Computed values

Task: estimate the HSE12 result for the (1 0 0) surface of ordered In₀.₈Al₀.₂N [I4̄m2, no. 119] (3.4 Å slab) (remark: doubtful: it includes the strain energy of another functional's geometry).
Answer: specific surface energy 0.95 J m-2

Q: What does LDA give for Ti₃SiN₂ [P6₃/mmc, no. 194]?
A: The density of states within about 0.4 eV of the Fermi energy is 0.399 states/eV per atom.

Q: What does r²SCAN give for the (0001) surface of In2Se [P63/mmc] (5.6 Å film)?
A: The ionization energy is 4.89 eV.

Task: estimate the r²SCAN result for a neutral nickel self-interstitial in Zr₂TiPd₂Ni₂As₄ [P1, no. 1] (33 atoms/cell).
Answer: largest displacement magnitude among host-lattice atoms 0.062 Å

Task: estimate the PET-OMat-S (machine-learned potential) result for ordered Hf₀.₅Ti₀.₅Te₃ [P1, no. 1] (remark: doubtful: it includes the strain energy of another functional's geometry).
Answer: ΔE_mix vs. P21/m HfTe₃ and P21/m TiTe₃ 3.053 meV atom⁻¹

Q: What does GGA-PBEsol give for tantalum at the hafnium position in intermetallic HfNiAuAl [P3̄m1, no. 164] (site fraction 1/8)?
A: The substitution energy E_sub is 1.25 eV.

Task: estimate the GGA-PBEsol result for FeVO₄ (iron vanadium oxide) [Imma, no. 74].
Answer: a 5.865 Å, unit-cell parameter b 6.163 Å and lattice constant c 6.625 Å

Task: estimate the GGA-PBEsol result for rutile GeO2 [P42/mnm].
Answer: onset energy of strong light absorption (abs. coeff. 10/μm) 4.196 eV, spectral reflectance at 589 nm 14.11 %, real part of the complex refractive index at 589 nm 2.204, 589 nm extinction coefficient 0.006, real part of the complex refractive index at 193 nm 2.334 and 193 nm extinction coefficient 0.521
Measurements on it find a refractive index of 2.05 (tetragonal, rutile).

Q: What does BEEF-vdW give for the (101̄0) surface of intermetallic LaCuGa [P6̄2m, no. 189] (18.2 Å slab)?
A: The WF is 3.01 eV.

Q: What does PET-OMat-S (machine-learned potential) give for intermetallic Ta₂NbMo₃ [P4/mmm, no. 123]?
A: The modulus of rigidity (Hill average) is 58.17 GPa, the E_VRH is 160.3 GPa, the elastic stiffness c11 is 343.8 GPa, the elastic stiffness c12 is 155.3 GPa, the elastic stiffness c13 is 155.5 GPa and the elastic stiffness c33 is 345.1 GPa.

Q: What does GGA-PBEsol give for a neutral boron self-interstitial in FeAl₂B₂ (iron aluminum boride) [P4/mbm, no. 127] (40 atoms/cell) (remark: doubtful: the result may have an error that comes from the set-up or the analysis)?
A: The largest displacement magnitude among host-lattice atoms is 1.549 Å.

Q: What does GGA-PBEsol give for the (1 0 0) surface of intermetallic Fe₃Al₂ [Fdd2, no. 43] (4.3 Å slab) (remark: doubtful: the cell's symmetry or starting geometry may have kept it from a lower structure)?
A: The magnetization M is 1.30 Bohr magnetons per atom.